First-principles data

1. La2Y2MnFe3O12 [#14]: DFT (r2SCAN) total magnetic moment per atom 0.0 Bohr magnetons per atom
2. ZnMnCrTe3 [#1]: r²SCAN+rVV10 total magnetic moment per atom 0.0 Bohr magnetons per atom
3. CuGaO3 [#71]: DFT (r2SCAN) total magnetic moment per atom 0.0 Bohr magnetons per atom
4. Cu2MnWTe5 [#5]: r²SCAN+rVV10 (remark: the magnetic order is undecided) total magnetic moment per atom 0.4 Bohr magnetons per atom
5. YTi3N5 [#55]: DFT (r2SCAN) total magnetic moment per atom 0.0 Bohr magnetons per atom
6. Cr4CoAl3 [#123]: DFT (r2SCAN) total magnetic moment per atom 0.0 Bohr magnetons per atom
7. Ga2Si [#51]: DFT (r2SCAN) total magnetic moment per atom 0.0 Bohr magnetons per atom
8. CaTiC [#129]: DFT (r2SCAN) (remark: the magnetic order is undecided) total magnetic moment per atom 0.0 Bohr magnetons per atom
9. MnHfN2 [#156]: DFT (r2SCAN) total magnetic moment per atom 0.0 Bohr magnetons per atom
10. CaNdNi6 [R3m]: DFT (r2SCAN) (remark: 4f moments left out; the magnetic order is undecided) total magnetic moment per atom 0.2 Bohr magnetons per atom
11. V2NiIn5 [#127]: DFT (LDA) total magnetic moment per atom 0.0 Bohr magnetons per atom
12. CoTi2Te5 [#194]: r²SCAN+rVV10 (remark: the magnetic order is undecided) total magnetic moment per atom 0.0 Bohr magnetons per atom
13. SrMn2Co2Al2Ge2 [#99]: revTPSS (remark: the magnetic order is undecided) total magnetic moment per atom 0.5 Bohr magnetons per atom
14. In4Bi3Sb [#215]: r²SCAN+rVV10 total magnetic moment per atom 0.0 Bohr magnetons per atom
15. BiGeTe3 [#162]: r²SCAN+rVV10 total magnetic moment per atom 0.0 Bohr magnetons per atom
16. Ac4NiMn3O12 [#88]: r²SCAN+U total magnetic moment per atom 0.7 Bohr magnetons per atom
17. tetragonal Ag2CdI4 [#121]: r²SCAN+rVV10 total magnetic moment per atom 0.0 Bohr magnetons per atom
18. WNiBe [#62]: DFT (r2SCAN) total magnetic moment per atom 0.0 Bohr magnetons per atom
19. Tc3Mn3Sn2 [#38]: DFT (r2SCAN) (remark: the magnetic order is undecided) total magnetic moment per atom 0.0 Bohr magnetons per atom
20. Mn3Co8Si5 [#221]: DFT (r2SCAN) total magnetic moment per atom 1.1 Bohr magnetons per atom
21. Sr3GaO2 [#187]: DFT (r2SCAN) (remark: the magnetic order is undecided) total magnetic moment per atom 0.1 Bohr magnetons per atom
22. BaIr5B3 [#69]: DFT (r2SCAN) total magnetic moment per atom 0.0 Bohr magnetons per atom
23. β-MoGe2: DFT (r2SCAN) total magnetic moment per atom 0.0 Bohr magnetons per atom
24. Mn(SCN)2 [C2/m]: r²SCAN+rVV10 total magnetic moment per atom 0.0 Bohr magnetons per atom
25. GeTa2O7 [#52]: r²SCAN+rVV10 total magnetic moment per atom 0.0 Bohr magnetons per atom
26. YAsO4 [#63]: DFT (r2SCAN) total magnetic moment per atom 0.0 Bohr magnetons per atom
27. BaMn2OSe2 [#123]: DFT (r2SCAN) total magnetic moment per atom 0.0 Bohr magnetons per atom
28. Fe3GaIr2O9 [#193]: DFT (r2SCAN) (remark: the magnetic order is undecided) total magnetic moment per atom 0.3 Bohr magnetons per atom
29. MgTe [Cmc21]: r²SCAN+rVV10 total magnetic moment per atom 0.0 Bohr magnetons per atom
30. PNF2 [#36]: r²SCAN+rVV10 total magnetic moment per atom 0.0 Bohr magnetons per atom
31. Sc3VO6 [#148]: hybrid DFT (HSE06) total magnetic moment per atom 0.2 Bohr magnetons per atom
32. BeCN2 [#166]: DFT (r2SCAN) total magnetic moment per atom 0.0 Bohr magnetons per atom